Computed values

Co8 Hf2 Sc1 Ta1 (R3m, no. 160) / r2SCAN / Co 3d orbital occupancy per atom: 7.8 / cobalt 3d band centre (filled states only, Fermi level at zero): -2.56 eV
C5H6N6S4 (P-1) / r2SCAN+rVV10 / C 2p orbital occupancy per atom: 2.3 / band center ε_2p − E_VBM of occupied C states: -6.00 eV / H 1s orbital occupancy per atom: 0.5 / band center ε_1s − E_VBM of occupied H states: -7.48 eV / N 2p orbital occupancy per atom: 3.6 / band center ε_2p − E_VBM of occupied N states: -4.98 eV
ScMnCu4Al2 (P4/mmm) / r2SCAN / Al 3p orbital occupancy per atom: 2.9 / aluminum 3p band centre (filled states only, Fermi level at zero): -3.26 eV
Ga5 Pd3 Y2 (Ibam, no. 72) / r2SCAN / Ga 4p orbital occupancy per atom: 2.2 / gallium 4p band centre (filled states only, Fermi level at zero): -3.18 eV
Al1 Pd4 Sb1 (Pnma, no. 62) / r2SCAN / Sb 5p orbital occupancy per atom: 3.2 / antimony 5p band centre (filled states only, Fermi level at zero): -4.38 eV
half-Heusler HfNiSn (F-43m) / r2SCAN / Hf 5d orbital occupancy per atom: 3.1 / band center ε_5d − E_VBM of occupied Hf states: -2.17 eV / Ni 3d orbital occupancy per atom: 8.8 / band center ε_3d − E_VBM of occupied Ni states: -2.16 eV / Sn 5s orbital occupancy per atom: 1.3 / band center ε_5s − E_VBM of occupied Sn states: -7.86 eV
Cu1 Mn1 Pt4 (P21/m, no. 11) / r2SCAN / Mn 3d orbital occupancy per atom: 5.5 / manganese 3d band centre (filled states only, Fermi level at zero): -2.98 eV / Pt 5d orbital occupancy per atom: 9.0 / platinum 5d band centre (filled states only, Fermi level at zero): -3.38 eV / Cu 3d orbital occupancy per atom: 9.7 / copper 3d band centre (filled states only, Fermi level at zero): -2.40 eV
Y2PtGe6 (Cmce) / r2SCAN / Ge 4p orbital occupancy per atom: 2.8 / germanium 4p band centre (filled states only, Fermi level at zero): -3.67 eV
C7H19Cl2IrOP2 (Pc, no. 7) / r2SCAN+rVV10 / Ir 5d orbital occupancy per atom: 7.6 / band center ε_5d − E_VBM of occupied Ir states: -2.50 eV / H 1s orbital occupancy per atom: 0.6 / band center ε_1s − E_VBM of occupied H states: -4.49 eV / C 2p orbital occupancy per atom: 3.3 / band center ε_2p − E_VBM of occupied C states: -4.56 eV
Ga2 Mg1 Sn1 (P4/mmm, no. 123) / r2SCAN / Sn 5p orbital occupancy per atom: 2.7 / tin 5p band centre (filled states only, Fermi level at zero): -3.63 eV
Rh2TiAl (Fm-3m) / r2SCAN / Rh 4d orbital occupancy per atom: 8.4 / rhodium 4d band centre (filled states only, Fermi level at zero): -3.69 eV / Ti 3d orbital occupancy per atom: 2.7 / titanium 3d band centre (filled states only, Fermi level at zero): -3.31 eV / Al 3p orbital occupancy per atom: 2.3 / aluminum 3p band centre (filled states only, Fermi level at zero): -4.20 eV
Al1 Au1 Mn1 Pd1 (F-43m, no. 216) / r2SCAN / Mn 3d orbital occupancy per atom: 5.5 / manganese 3d band centre (filled states only, Fermi level at zero): -3.39 eV / Pd 4d orbital occupancy per atom: 9.4 / palladium 4d band centre (filled states only, Fermi level at zero): -3.50 eV / Au 5d orbital occupancy per atom: 9.6 / gold 5d band centre (filled states only, Fermi level at zero): -5.71 eV
TiMo2NiP4 (P-3m1) / r2SCAN / P 3p orbital occupancy per atom: 3.6 / phosphorus 3p band centre (filled states only, Fermi level at zero): -4.51 eV
Rb1 S1 Se2 Ti1 (P-1, no. 2) / r2SCAN+rVV10 / Rb 4p orbital occupancy per atom: 6.0 / band center ε_4p − E_VBM of occupied Rb states: -10.77 eV / Ti 3d orbital occupancy per atom: 2.6 / band center ε_3d − E_VBM of occupied Ti states: -2.55 eV / Se 4p orbital occupancy per atom: 4.6 / band center ε_4p − E_VBM of occupied Se states: -2.27 eV
Mg3 Sn1 Te4 (I-42m, no. 121) / r2SCAN+rVV10 / Sn 5s orbital occupancy per atom: 2.0 / band center ε_5s − E_VBM of occupied Sn states: -6.12 eV / Sn 5p orbital occupancy per atom: 1.8 / Te 5s orbital occupancy per atom: 1.8 / band center ε_5s − E_VBM of occupied Te states: -11.33 eV / Te 5p orbital occupancy per atom: 5.1
Ga1 In1 Y2 (P4/mmm, no. 123) / r2SCAN / Y 4d orbital occupancy per atom: 2.1 / yttrium 4d band centre (filled states only, Fermi level at zero): -2.10 eV / In 5s orbital occupancy per atom: 1.1 / indium 5s band centre (filled states only, Fermi level at zero): -5.84 eV / In 5p orbital occupancy per atom: 2.2 / indium 5p band centre (filled states only, Fermi level at zero): -2.25 eV
As2 Cu2 Se5 (C2/m, no. 12) / r2SCAN+rVV10 / Cu 3d orbital occupancy per atom: 9.6 / copper 3d band centre (filled states only, Fermi level at zero): -2.72 eV / As 4s orbital occupancy per atom: 1.8 / arsenic 4s band centre (filled states only, Fermi level at zero): -11.05 eV / As 4p orbital occupancy per atom: 2.9 / Se 4p orbital occupancy per atom: 4.4
Bi2 P1 Sb1 Sr6 (P21/c, no. 14) / r2SCAN+rVV10 / Bi 6s orbital occupancy per atom: 1.8 / band center ε_6s − E_VBM of occupied Bi states: -9.48 eV / Bi 6p orbital occupancy per atom: 4.9 / band center ε_6p − E_VBM of occupied Bi states: -0.87 eV / Sb 5s orbital occupancy per atom: 1.8 / band center ε_5s − E_VBM of occupied Sb states: -7.87 eV
Ba1 Ga4 Ir1 Rh2 (R-3m, no. 166) / r2SCAN / Ba 5p orbital occupancy per atom: 5.9 / barium 5p band centre (filled states only, Fermi level at zero): -13.62 eV / Rh 4d orbital occupancy per atom: 8.4 / rhodium 4d band centre (filled states only, Fermi level at zero): -2.53 eV / Ir 5d orbital occupancy per atom: 8.1 / iridium 5d band centre (filled states only, Fermi level at zero): -3.16 eV
alpha-Sm2S3 (Pnma, no. 62) / r2SCAN / Sm 5d orbital occupancy per atom: 1.8 / S 3p orbital occupancy per atom: 4.7 / band center ε_3p − E_VBM of occupied S states: -2.10 eV
Zr3GeN (Cmcm) / r2SCAN / N 2p orbital occupancy per atom: 4.1 / nitrogen 2p band centre (filled states only, Fermi level at zero): -4.77 eV
Ag1 Cs1 Se3 Th1 (Cmcm, no. 63) / r2SCAN+rVV10 / Cs 5p orbital occupancy per atom: 6.0 / band center ε_5p − E_VBM of occupied Cs states: -7.84 eV / Ag 4d orbital occupancy per atom: 9.8 / band center ε_4d − E_VBM of occupied Ag states: -3.50 eV / Th 6d orbital occupancy per atom: 2.3 / Th 5f orbital occupancy per atom: 0.7
Ce2 Rb3 Se6 Th1 (C2/m, no. 12) / r2SCAN+rVV10 / Rb 4p orbital occupancy per atom: 6.0 / rubidium 4p band centre (filled states only, Fermi level at zero): -12.79 eV / Ce 5d orbital occupancy per atom: 1.8 / Ce 4f orbital occupancy per atom: 1.3 / cerium 4f band centre (filled states only, Fermi level at zero): -0.88 eV / Th 6d orbital occupancy per atom: 2.4
SrAg2BiSb (P4/nmm) / r2SCAN+rVV10 / Ag 4d orbital occupancy per atom: 9.8 / silver 4d band centre (filled states only, Fermi level at zero): -5.08 eV / Bi 6s orbital occupancy per atom: 1.9 / bismuth 6s band centre (filled states only, Fermi level at zero): -11.02 eV / Bi 6p orbital occupancy per atom: 3.6 / bismuth 6p band centre (filled states only, Fermi level at zero): -2.99 eV